With PBEsol, we obtain for Ag4In (space group P-6m2, No. 187) an enthalpy of formation of 0.03 eV/atom.

With BLYP, we obtain for ordered PdNiGe0.5Si1.5 (space group Pm, No. 6) (remark: doubtful: it includes the strain energy of another functional's geometry) an enthalpy of formation of -0.20 eV/atom.

With PBEsol, we obtain for RuRhAl2 (space group Pm, No. 6) an enthalpy of formation of -0.91 eV/atom.

With LDA, we obtain for LaTaO4 (space group P-4m2) an enthalpy of formation of -3.34 eV/atom.